Li$_{2}$TaSbO$_{6}$(11$\bar{2}$0) surface (space group R$\bar{3}$, rhombohedral), 7.8 Å film; PW91 (remark: doubtful: it includes the strain energy of another functional's geometry); surface energy per unit area 1.33 J m⁻²
ordered Ta$_{0.5}$Nb$_{0.5}$N(100) surface (space group Amm2, orthorhombic), 7.4 Å film; DFT (PBE); surface energy per unit area 2.98 J m⁻²
GaPO4 (space group I-4), (100) surface, 4.9 Å film; PW91 (remark: doubtful: it includes the strain energy of another functional's geometry); surface energy per unit area 0.85 J m⁻²
ordered Mg$_{0.25}$Cd$_{0.25}$Zn$_{0.5}$S(010) surface (space group Cm, monoclinic), 3.9 Å film; DFT (PBEsol); surface energy per unit area 0.40 J m⁻²
ordered Ga$_{0.4}$Al$_{0.6}$P$_{0.6}$As$_{0.4}$(11$\bar{2}$0) surface (space group R3m, rhombohedral), 7.9 Å film; PET-MAD-S 1.6 (machine-learned potential); surface energy per unit area 0.86 J m⁻²
wurtzite AlN (space group P63mc), (11-20) surface, 7.8 Å film; DFT (PBEsol); surface energy per unit area 2.43 J m⁻²
bcc Fe (space group Im-3m), (111) surface, 8.9 Å film; PET-OMat-S (machine-learned potential); surface energy per unit area 2.77 J m⁻²; vs measured: Fe (bcc, Im-3m): mean surface energy 2.1 J/m²
stishovite (silica), (001) facet, 4.0 Å film; PET-OMat-S (machine-learned potential); surface energy per unit area 2.80 J m⁻²; vs measured: SiO2 (amorphous): mean surface energy 0.259 J/m² (296 K, heat of solution)
ordered Al$_{0.5}$Ga$_{0.5}$N(10$\bar{1}$0) surface (space group R$\bar{3}$m, rhombohedral), 3.4 Å film; PET-OMAD-S+D3(BJ) (machine-learned potential); surface energy per unit area 2.63 J m⁻²
CoNiSi$_{4}$(101) surface (space group P4/mmm, tetragonal), 9.2 Å film; BLYP (remark: doubtful: it includes the strain energy of another functional's geometry); surface energy per unit area 0.73 J m⁻²
AlIn$_{5}$As$_{6}$(010) surface (space group Cm, monoclinic), 19.1 Å film; RPBE (remark: doubtful: it includes the strain energy of another functional's geometry); surface energy per unit area 0.36 J m⁻²
ordered Na$_{0.5}$Li$_{0.5}$O$_{2}$(110) surface (space group P2/m, monoclinic), 5.1 Å film; DFT (PBEsol); surface energy per unit area 0.23 J m⁻²
HgZn$_{2}$SeTe$_{2}$(100) surface (space group Imm2, orthorhombic), 8.6 Å film; PET-MAD-S 1.6 (machine-learned potential); surface energy per unit area 0.28 J m⁻²
cubic zinc telluride(110) surface, 19.7 Å film; bond-order (force field); surface energy per unit area 0.74 J m⁻²; vs measured: surface energy 0.56 J/m² ((110) face, fracture energy, fracture experiments)
Pt$_{3}$Au$_{2}$Ag(010) surface (space group Amm2, orthorhombic), 5.5 Å film; BLYP (remark: doubtful: it includes the strain energy of another functional's geometry); surface energy per unit area 0.83 J m⁻²
PdTeSe (space group P3m1), (11-20) surface, 5.9 Å film; DFT (PBE); surface energy per unit area 0.53 J m⁻²
ordered Hf$_{0.5}$Ti$_{0.5}$O$_{2}$(001) surface (space group P2$_{1}$, monoclinic), 5.0 Å film; SevenNet-l3i5 (machine-learned potential); surface energy per unit area 2.02 J m⁻²
rocksalt indium monotelluride(001) surface, 6.3 Å film; PET-OMAD-S (machine-learned potential); surface energy per unit area 0.15 J m⁻²
orthorhombic palladium disulfide(010) surface, 11.2 Å film; DFT (PBEsol); surface energy per unit area 0.68 J m⁻²
CaBi$_{2}$(001) surface (space group Cmcm, orthorhombic), 4.5 Å film; DFT (PBEsol); surface energy per unit area 0.57 J m⁻²
Ni2PAs (space group P-6m2), (11-20) surface, 8.7 Å film; DFT (PBEsol); surface energy per unit area 1.19 J m⁻²
Co$_{2}$PBr(11$\bar{2}$0) surface (space group P$\bar{6}$m2, hexagonal), 9.6 Å film; DFT (PBEsol); surface energy per unit area 0.78 J m⁻²
B2 AlRu(110) surface, 4.2 Å film; r2SCAN meta-GGA (remark: doubtful: it includes the strain energy of another functional's geometry); surface energy per unit area 2.59 J m⁻²
argutite (germanium dioxide), (100) facet, 11.1 Å film; DFT (PBEsol); surface energy per unit area 1.07 J m⁻²
zinc-blende AlAs (space group F-43m), (110) surface, 10.0 Å film; r2SCAN meta-GGA; surface energy per unit area 0.86 J m⁻²
fcc calcium(110) surface, 9.6 Å film; DFT (PBE) (remark: doubtful: it includes the strain energy of another functional's geometry); surface energy per unit area 0.55 J m⁻²
Cd$_{2}$P$_{3}$Cl(001) surface (space group C2/c, monoclinic), 11.3 Å film; DFT (PBE); surface energy per unit area 0.62 J m⁻²
ordered K$_{0.5}$Na$_{0.5}$I(11$\bar{2}$0) surface (space group R$\bar{3}$m, rhombohedral), 9.4 Å film; r2SCAN meta-GGA (remark: doubtful: it includes the strain energy of another functional's geometry); surface energy per unit area 0.20 J m⁻²
Ti$_{2}$MoSi$_{6}$(001) surface (space group C222, orthorhombic), 6.5 Å film; DFT (PBEsol); surface energy per unit area 2.18 J m⁻²
ordered In$_{0.5}$Ga$_{0.5}$P$_{0.5}$Sb$_{0.5}$(11$\bar{2}$0) surface (space group R3m, rhombohedral), 4.3 Å film; DFT (PBEsol) (remark: doubtful: it includes the strain energy of another functional's geometry); surface energy per unit area 0.36 J m⁻²
InGaNSb(11$\bar{2}$0) surface (space group R3m, rhombohedral), 5.8 Å film; DFT (PBE) (remark: doubtful: it includes the strain energy of another functional's geometry); surface energy per unit area 0.38 J m⁻²
lutetium nickel borocarbide(100) surface (space group I4/mmm, tetragonal), 8.7 Å film; MACE-MPA-0 (machine-learned potential); surface energy per unit area 2.06 J m⁻²